Computed values

B3LYP-D4/C-PCM with no outer waters gives aqueous [WO2(H3SiO4)2(H2O)2] (distorted octahedral, singlet, ligand bound by 2 O, protonated at O ×6; ligand, in any protonation state: silicate) an oxygen–hydrogen bond length for the most positive hydrogen of 0.969 Å, a zero-point energy of 396.7 kJ mol⁻¹ and a coordination number of the W center of 6.
B3LYP-D4/C-PCM with no outer waters gives the monocation [Pb(C₂H₂N₃)(H₂O)₃]⁺ in water solution (distorted seesaw, singlet, ligand bound by 1 ring N; ligand, in any protonation state: 1,2,4-triazole) an oxygen–hydrogen bond length for the most positive hydrogen of 0.971 Å, a zero-point energy of 315.7 kJ mol⁻¹ and a coordination number of the Pb center of 4.
B3LYP-D4/C-PCM with no outer waters predicts that the dication [Sn(H₂O)₅]²⁺ in water (roughly square pyramidal, singlet) has an oxygen–hydrogen bond length for the most positive hydrogen of 0.973 Å, a zero-point energy of 315.7 kJ mol⁻¹ and a coordination number of the Sn center of 5.
B3LYP-D4/C-PCM with no outer waters predicts that aqueous [Co(C2O4)2(H2O)2]²⁻ (octahedral, quartet, ligand bound by 4 carboxyl O; ligand, in any protonation state: oxalate) has an oxygen–hydrogen bond length for the most positive hydrogen of 0.971 Å, a zero-point energy of 263.0 kJ mol⁻¹ and a coordination number of the Co center of 6.
B3LYP-D4/C-PCM with no outer waters gives the [VO₂(C₄H₄O₆)(H₂O)]⁻ anion in water (distorted trigonal bipyramidal, singlet, ligand bound by 1 alcohol O and 1 carboxyl O, protonated at alcohol O and carboxyl O; ligand, in any protonation state: L-tartrate) an oxygen–hydrogen bond length for the most positive hydrogen of 0.972 Å, a zero-point energy of 325.4 kJ mol⁻¹ and a coordination number of the V center of 5.
B3LYP-D4/C-PCM with no outer waters predicts that aqueous [Ru(C6H5N3)(H2O)5]³⁺ (octahedral, doublet, ligand bound by 1 ring N, protonated at ring N; ligand, in any protonation state: benzotriazole) has an oxygen–hydrogen bond length for the most positive hydrogen of 0.975 Å, a zero-point energy of 628.0 kJ mol⁻¹ and a coordination number of the Ru center of 6.
B3LYP-D4/C-PCM with no outer waters predicts that the monocation [Ni(C₆H₄N₃)(H₂O)₅]⁺ in water solution (octahedral, triplet, ligand bound by 1 ring N; ligand, in any protonation state: benzotriazole) has an oxygen–hydrogen bond length for the most positive hydrogen of 0.971 Å, a zero-point energy of 579.3 kJ mol⁻¹ and a coordination number of the Ni center of 6.
B3LYP-D4/C-PCM with no outer waters gives the [Cu(C₃H₂O₄)(OH)(H₂O)₂]⁻ anion in water (square pyramidal, doublet, ligand bound by 2 carboxyl O; ligand, in any protonation state: malonate) an oxygen–hydrogen bond length for the most positive hydrogen of 0.971 Å, a zero-point energy of 300.3 kJ mol⁻¹ and a coordination number of the Cu center of 5.
B3LYP-D4/C-PCM with no outer waters gives aqueous [Mn(HO2)(H2O)5]⁺ (octahedral, sextet, ligand bound by 1 O, protonated at O; ligand, in any protonation state: peroxide) an oxygen–hydrogen bond length for the most positive hydrogen of 0.971 Å, a zero-point energy of 356.3 kJ mol⁻¹ and a coordination number of the Mn center of 6.
B3LYP-D4/C-PCM with no outer waters gives aqueous [MnCl3(H2O)2]⁻ (trigonal bipyramidal, sextet) an oxygen–hydrogen bond length for the most positive hydrogen of 0.972 Å, a zero-point energy of 130.8 kJ mol⁻¹ and a coordination number of the Mn center of 5.
B3LYP-D4/C-PCM with no outer waters predicts that the [VO₂(C₂H₄NO₂)(H₂O)] species in an aqueous medium (distorted trigonal bipyramidal, singlet, ligand bound by 1 amine N and 1 carboxyl O; ligand, in any protonation state: glycinate) has an oxygen–hydrogen bond length for the most positive hydrogen of 0.973 Å, a zero-point energy of 270.2 kJ mol⁻¹ and a coordination number of the V center of 5.
B3LYP-D4/C-PCM with no outer waters predicts that the dication [Co(C₅H₅N)(H₂O)₅]²⁺ in water (octahedral, quartet, ligand bound by 1 ring N; ligand, in any protonation state: pyridine) has an oxygen–hydrogen bond length for the most positive hydrogen of 0.971 Å, a zero-point energy of 561.8 kJ mol⁻¹ and a coordination number of the Co center of 6.
B3LYP-D4/C-PCM with no outer waters gives the [MoOF₅(OH)]³⁻ anion in water (pentagonal bipyramidal, doublet) an oxygen–hydrogen bond length for the most positive hydrogen of 0.971 Å, a zero-point energy of 65.9 kJ mol⁻¹ and a coordination number of the Mo center of 7.
B3LYP-D4/C-PCM with no outer waters gives the monocation [Sn(H₂PO₄)(H₂O)₄]⁺ in water solution (roughly square pyramidal, singlet, ligand bound by 1 phosphoryl O, protonated at phosphoryl O ×2; ligand, in any protonation state: phosphate) an oxygen–hydrogen bond length for the most positive hydrogen of 0.973 Å, a zero-point energy of 352.3 kJ mol⁻¹ and a coordination number of the Sn center of 5.
B3LYP-D4/C-PCM with no outer waters predicts that the [Zr(C₃H₂O₄)₂(H₂O)₄] species in an aqueous medium (square antiprismatic, singlet, ligand bound by 4 carboxyl O; ligand, in any protonation state: malonate) has an oxygen–hydrogen bond length for the most positive hydrogen of 0.972 Å, a zero-point energy of 546.1 kJ mol⁻¹ and a coordination number of the Zr center of 8.
B3LYP-D4/C-PCM with no outer waters gives the [Ti(OH)₃(H₂O)₃] species in an aqueous medium (octahedral, doublet) an oxygen–hydrogen bond length for the most positive hydrogen of 0.971 Å, a zero-point energy of 286.8 kJ mol⁻¹ and a coordination number of the Ti center of 6.